Compound & System & Method & Remark & Shift of the top interface's electron barrier from the stoichiometric interface's [eV] \\
\hline
short-circuited TiN(111)/Hf0.5Zr0.5O2(001)/TiN(111) capacitor with a polar Pca2_1 film and Ti-terminated electrodes & 8 cation planes thick, ordered alloy, rock-salt TiN strained to fit the film, abrupt single-domain model, polarization counted from cubic fluorite, with 1 O removed for each outermost cation at its top interface, polarized away from the top interface & LDA on r2SCAN+rVV10 geometries & not checked against measurements; the film became distorted at an interface; the reference film became distorted at an interface & 0.15 \\